## film of tetragonal HfH₂(101) on orthorhombic ZrPtGe(100)
r2SCAN+rVV10 results
interfacial work of separation: 2.52 J/m2
shortest interatomic distance across the interface: 2.03 Å
work function difference (film minus the substrate): 0.18 eV

## film of bcc Ta(111) on trigonal CaMg₂N₂(0001)
r2SCAN+rVV10 results
remark: this method failed a lab check: work of separation
interfacial work of separation: 2.45 J/m2

## film of cubic TaC(100) on orthorhombic SnS(100)
r2SCAN+rVV10 results
remark: this method failed a lab check: work of separation
interfacial work of separation: 0.73 J/m2

## film of tetragonal TiAl₃(001) on rock-salt ThSe(100)
r2SCAN+rVV10 results
interfacial work of separation: 1.80 J/m2
shortest interatomic distance across the interface: 2.45 Å
work function difference (film minus the substrate): 1.76 eV

## I4/mmm Th2N2Te(101) on P42/mnm SnO2(110)
r2SCAN+rVV10 results
interfacial work of separation: 1.33 J/m2
shortest interatomic distance across the interface: 2.05 Å
interfacial dipole energy: -2.46 eV

## Fddd Sc2S3(001) on R-3m Bi2Te3(0001)
r2SCAN+rVV10 results
interfacial work of separation: 0.36 J/m2
shortest interatomic distance across the interface: 3.23 Å
interfacial dipole energy: 0.31 eV

## film of tetragonal KN₃(100) on cubic ZrO₂(111)
r2SCAN+rVV10 results
interfacial work of separation: 0.58 J/m2
shortest interatomic distance across the interface: 2.35 Å
interfacial dipole energy: -1.36 eV

## film of cubic CuBr(110) on tetragonal AlGaAs₂(112) [zincblende (110)], coincidence cell 2
r2SCAN+rVV10 results
interfacial work of separation: 0.99 J/m2
shortest interatomic distance across the interface: 2.28 Å
dipole at the interface: -0.11 eV

## film of antifluorite Na₂O(110) on mullite-type Bi₂Al₄O₉(010)
r2SCAN+rVV10 results
interfacial work of separation: 0.77 J/m2
shortest interatomic distance across the interface: 2.18 Å
interfacial dipole energy: -1.01 eV

## film of orthorhombic BaMgF₄(010) on cubic Y₃Al₅O₁₂(110)
r2SCAN+rVV10 results
interfacial work of separation: 1.35 J/m2
shortest interatomic distance across the interface: 1.74 Å

## film of β′-NbRu(101) on cubic ScNiBi(110)
r2SCAN+rVV10 results
remark: this method failed a lab check: work of separation
interfacial work of separation: 3.25 J/m2

## film of monoclinic Ba₂ZnO₃(001) on half-Heusler VFeSb(100)
r2SCAN+rVV10 results
interfacial work of separation: 1.60 J/m2
shortest interatomic distance across the interface: 1.78 Å
interfacial dipole energy: -1.88 eV

## baddeleyite-type HfO₂(001) covered by Cu(001)
r2SCAN+rVV10 results
remark: this method failed a lab check: a work of adhesion's change between two substrates
interfacial work of separation: 1.23 J/m2
work of adhesion (limited to the metal's work of cohesion): 1.23 J/m2
equilibrium wetting angle θeq: 113 deg

## film of orthorhombic Zn₂SnO₄(001) [spinel (100)] on orthorhombic Ba₂PdF₆(100)
r2SCAN+rVV10 results
interfacial work of separation: 1.33 J/m2
shortest interatomic distance across the interface: 2.09 Å
interfacial dipole energy: 1.62 eV

## Ni(001) on ZrO2-ended BaZrO3(001) (cubic perovskite structure)
r2SCAN+rVV10 results
remark: this method failed a lab check: a work of adhesion's change between two substrates
interfacial work of separation: 1.54 J/m2
work of adhesion (limited to the metal's work of cohesion): 1.54 J/m2
equilibrium wetting angle θeq: 118 deg

## film of orthorhombic Co₂Si(101) on trigonal CaMg₂Bi₂(101̄1)
r2SCAN+rVV10 results
remark: this method failed a lab check: work of separation
interfacial work of separation: 1.90 J/m2

## film of cubic ZnS(110) on cubic Mg₂Ge(110)
r2SCAN+rVV10 results
interfacial work of separation: 0.72 J/m2
shortest interatomic distance across the interface: 2.40 Å
interfacial dipole energy: 0.49 eV

## Pt(001) on LaGaO3(120) (orthorhombic perovskite structure)
r2SCAN+rVV10 results
remark: this method failed a lab check: a work of adhesion's change between two substrates
interfacial work of separation: 1.45 J/m2
work of adhesion (limited to the metal's work of cohesion): 1.45 J/m2
equilibrium wetting angle θeq: 115 deg

## Si₂N₂O(010) covered by Pt(111)
r2SCAN+rVV10 results
remark: this method failed its lab check
interfacial work of separation: 2.14 J/m2
work of adhesion (limited to the metal's work of cohesion): 2.14 J/m2
equilibrium wetting angle θeq: 89 deg

## film of cubic LaZn(110) on chalcopyrite CaGeN₂(110)
r2SCAN+rVV10 results
remark: this method failed a lab check: work of separation
interfacial work of separation: 2.11 J/m2

## film of rutile IrO₂(110) on tetragonal ThOS(001)
r2SCAN+rVV10 results
remark: this method failed a lab check: work of separation
interfacial work of separation: 1.18 J/m2

## Pm-3m LaZn(110) on P-6m2 MoP(10-11)
r2SCAN+rVV10 results
interfacial work of separation: 3.01 J/m2
shortest interatomic distance across the interface: 2.52 Å
work function difference (film minus the substrate): -1.22 eV

## polar orthorhombic hafnia-type ZrO₂(110) covered by Ni(001)
r2SCAN+rVV10 results
remark: this method failed a lab check: a work of adhesion's change between two substrates
interfacial work of separation: 2.07 J/m2
work of adhesion (limited to the metal's work of cohesion): 2.07 J/m2
equilibrium wetting angle θeq: 107 deg
observed: Ni on ZrO2: work of adhesion 0.9 J/m² (liquid metal)

## film of cubic AgSbF₆(110) on tetragonal AlGaAs₂(112) [zincblende (110)]
r2SCAN+rVV10 results
interfacial work of separation: 0.58 J/m2
shortest interatomic distance across the interface: 1.84 Å
interfacial dipole energy: 0.98 eV

## film of trigonal Ti₃O(0001) on tetragonal Hf₃Te₂(001)
r2SCAN+rVV10 results
interfacial work of separation: 2.11 J/m2
shortest interatomic distance across the interface: 2.68 Å
work function difference (film minus the substrate): 0.59 eV

## film of C15 YRh₂(110) on orthorhombic YFeO₃(100)
r2SCAN+rVV10 results
remark: this method failed a lab check: work of separation
interfacial work of separation: 2.54 J/m2

## film of monoclinic ScAl₃N₄(010) [wurtzite (11-20)] on tetragonal ZrO₂(100)
r2SCAN+rVV10 results
interfacial work of separation: 1.81 J/m2
shortest interatomic distance across the interface: 1.78 Å
interfacial dipole energy: 0.57 eV

## Tl(0001) on Sc2Si2O7(110) (thortveitite structure)
r2SCAN+rVV10 results
remark: this method failed a lab check: a work of adhesion's change between two substrates
interfacial work of separation: 0.38 J/m2
work of adhesion (limited to the metal's work of cohesion): 0.38 J/m2
equilibrium wetting angle θeq: 101 deg

## P-3m1 BaMg2P2(0001) on P4mm PbTiO3(100)
r2SCAN+rVV10 results
interfacial work of separation: 1.59 J/m2
shortest interatomic distance across the interface: 2.05 Å
interfacial dipole energy: -0.26 eV

## P63/mcm Nb5N6(0001) on P63/mmc BaAgP(0001)
r2SCAN+rVV10 results
remark: this method failed a lab check: work of separation
interfacial work of separation: 1.63 J/m2

## film of tetragonal BaS₃(001) on tetragonal PbF₄(001)
r2SCAN+rVV10 results
interfacial work of separation: 1.52 J/m2
shortest interatomic distance across the interface: 2.40 Å
interfacial dipole energy: -2.71 eV

## Fm-3m LiH(100) on Fd-3m Co3O4(100)
r2SCAN+rVV10 results
interfacial work of separation: 1.56 J/m2
shortest interatomic distance across the interface: 1.50 Å
interfacial dipole energy: -0.55 eV